First-principles data

cubic PbNi3 (No. 221) | HSE06 hybrid DFT | formation energy per atom 0.1 eV atom⁻¹